Calculated properties

Q: What does LDA give for GaAl2P3 (P3m1) (-1% biaxial strain in the (11-20) plane)?
A: The hole eff. mass (directional harmonic avg.) is 0.281 mₑ.

Q: What does LDA (VWN) give for Rb2PdF6 (Fm-3m) (remark: doubtful)?
A: The hole eff. mass (directional harmonic avg.) is 6.526 mₑ.

Q: What does PBEsol give for Pb3Sn2Se2Te3 (I4mm) (+1.5% uniaxial deformation along [110]) (remark: doubtful: the gap is so narrow that the bands may be inverted)?
A: The hole eff. mass (directional harmonic avg.) is 0.139 mₑ.

Task: estimate the r2SCAN result for a nanosheet of MoSSe (strained +3% along both in-plane axes).
Answer: hole eff. mass (directional harmonic avg.) 1.726 mₑ, strain energy 26.03 meV/atom and mean normal membrane stress (tension positive) 4.293 N/m

Task: estimate the LDA result for GeTi3O8 (R3m) (+3.6% biaxial strain in the (0001) plane) (remark: doubtful).
Answer: hole eff. mass (directional harmonic avg.) 1.526 mₑ

Task: estimate the r2SCAN result for HfZr2TiO8 (I-42m) (+1.5% uniaxial deformation along [110]).
Answer: hole eff. mass (directional harmonic avg.) 1.735 mₑ, strain energy -0.190 meV/atom and tension-positive uniaxial stress -0.066 GPa

Q: What does TPSS give for SnPbSSe (Pm) (-2.25% [010] uniaxial strain, lateral dimensions fixed) (remark: doubtful: the k-points may have missed a band edge, or a crossing of bands)?
A: The hole eff. mass (directional harmonic avg.) is 0.431 mₑ.

Task: estimate the PBEsol result for Sc5Al2N7 (C2/m) (remark: doubtful: the gap is so narrow that the bands may be inverted).
Answer: hole eff. mass (directional harmonic avg.) 0.400 mₑ